Within RPBE//r2SCAN+rVV10, the reaction Zr* + 4 F* + CH3COOH(g) → Zr vacancy + ZrF3(CH3COO)(g) + HF(g) at a top Zr atom (originally bonded to 6 F; already out on the surface, 6.4 Å from its lattice site) on fluorinated m-ZrO₂(1̄11) with 18.0 F/nm² (in a rebuilt form of the surface, 1.33 nm² cell) (remark: r2SCAN+rVV10 missed its lab check on which materials etch; the surface has many rebuilt forms, and lower ones may exist; the surface is metastable, as it has a lower form) is found to have an overall reaction energy per atom removed of 1.23 eV. The reaction Hf* + 4 F* + 2 H2(g) → Hf vacancy + HfH2F2(g) + 2 HF(g) at a top Hf atom (originally bonded to 6 F) on HfF4(-111) (1.78 nm² cell) was studied in ωB97M-V//r2SCAN+rVV10 (remark: r2SCAN+rVV10 missed its lab check on which materials etch), where its overall reaction energy per atom removed equals 7.14 eV. Within ωB97M-V//r2SCAN+rVV10, the etch reaction BaF2(s) + HNMe2(g) → BaF(NMe2)(g) + HF(g) of BaF₂(s) (Fm-3m) (remark: only r2SCAN+rVV10 has a lab check's verdict) is found to have an overall reaction energy per atom removed of 5.87 eV. The reaction Al* + 3 F* + HBr(g) → Al vacancy + AlF2Br(g) + HF(g) at a top Al atom (originally bonded to 6 F) on six-coordinate site of α-AlF₃(011̄2) (1.92 nm² cell) was studied in RPBE//r2SCAN+rVV10 (remark: r2SCAN+rVV10 missed its lab check on which materials etch), where its overall reaction energy per atom removed equals 3.51 eV.